Calculated properties

We ran transition-state theory on HSE06-D3(BJ)//r2SCAN+rVV10 on the reaction [C5H9O2]* + HfCl4 → Cl* + [C5H9O2]HfCl3 at a full inhibitor layer of pivalic acid (bound by tBuCOOH + OH* → C5H9O2* + H2O; 2.8 per nm²) on non-crystalline SiO2 with 4.1 surface OH groups per square nanometer (supercell area 1.45 nm², p_gas = 10 Pa) (remark: not checked against measurements; a higher saddle may lie on the way; one patch of a glass that a learned potential made; the slab has a lower form; with estimated vibrations) and found that its common logarithm of the forward reaction rate coefficient (per second, from the adsorbed state) at 250 °C is 1.1. We ran transition-state theory on HSE06-D3(BJ)//r2SCAN+rVV10 on the reaction RuO4 → RuO4* (in which the surface's N-Si bond parts) on amorphous Si3N4 slab terminated by F (4.3 per nm²) and NH (4.3 per nm²) (supercell area 1.16 nm², p_gas = 10 Pa) (remark: r2SCAN+rVV10 missed its lab check on sticking probabilities; its edge-sharing tetrahedra may be unusually reactive; its electronic state is in doubt; one patch of a glass that a learned potential made; the slab has a lower form; with estimated vibrations) and found that its common logarithm of the forward reaction rate coefficient (per second, from the adsorbed state) at 250 °C is -3.1. We ran transition-state theory on HSE06-D3(BJ)//r2SCAN+rVV10 on the reaction O-H* + RuCpEt(CO)2 → O-Ru(C5H5)(CO)2* + C2H6 (RuCpEt(CO)2 = dicarbonyl(cyclopentadienyl)(ethyl)ruthenium) on non-crystalline Al2O3 with 7.2 surface OH groups per square nanometer (supercell area 1.11 nm², p_gas = 10 Pa) (remark: r2SCAN+rVV10 missed its lab check on sticking probabilities; includes a surface proton's move; one patch of a glass that a learned potential made; the saddle may be that of another motion; the slab has a lower form; with estimated vibrations) and found that its common logarithm of the forward reaction rate coefficient (per second, from the adsorbed state) at 250 °C is -4.1. When the reaction Hf(OiPr)4 → Hf(OiPr)3* + OiPr* (Hf(OiPr)4 = tetraisopropoxohafnium) at a full inhibitor layer of butanethiol (bound by BuSH → C4H9S* + ½ H2; 5.7 per nm²) on bare Ru(0001) (1.57 nm² cell, gas at 10 Pa) is calculated with transition-state theory on rev-vdW-DF2//r2SCAN+rVV10 (remark: not checked against measurements; a surface atom is drawn up, over an unknown barrier; from a constrained structure, not a true saddle; its electronic state is in doubt; with estimated vibrations), the common logarithm of the forward reaction rate coefficient (per second, from the adsorbed state) at 250 °C is -69.8. When the reaction SnCl4 → SnCl3* + Cl* on non-crystalline HfO2 with 6.7 surface OH groups per square nanometer (supercell area 1.19 nm², p_gas = 10 Pa) is calculated with transition-state theory on HSE06-D3(BJ)//r2SCAN+rVV10 (remark: r2SCAN+rVV10 missed its lab check on sticking probabilities; one patch of a glass that a learned potential made), the common logarithm of the forward reaction rate coefficient (per second, from the adsorbed state) at 250 °C is 3.7.